Simulation summary

## tetragonal Zn3Rh4As [I4/mmm, no. 139]
PBEsol results
density of states within about 0.2 eV of the Fermi level: 0.264 states/eV per atom
shear modulus (Hill average): 80.19 GPa
Young's modulus (Hill average): 212.8 GPa
elastic constant C11: 329.1 GPa
elastic constant C12: 136.8 GPa
elastic constant C13: 156.2 GPa

## tetragonal PtNi2Ti [P4/mmm, no. 123]
r2SCAN results
elastic Debye temperature: 445.0 K

## orthorhombic Ru2TiTa [Pmma, no. 51], +1% equibiaxial strain in (010)
r2SCAN results
longest distance from Ta to its first shell of neighbours: 3.243 Å
strain normal to the (010) plane: -0.789 %

## trigonal Zr27O49 [P3m1, no. 156], +1.6% equibiaxial strain in (11-20)
MACE-MPA-0 (machine-learned potential) results
energy relative to the unstrained cell: 4.869 meV/atom
mean in-plane stress, positive in tension: 3.719 GPa